At the r²SCAN level, O-vacancy defect near the interface between SiO₂ and GaN(11̄00) (a-SiO₂ side, 4.5 Å from interface 1, site with 2 Si nearest neighbors) (remark: one site in one model; a metastable level in HSE06; not converged with the cell's size; the same calculation in HSE06 missed its lab check) shows an ε(+2/+1) − E_VBM, GaN of 0.86 eV.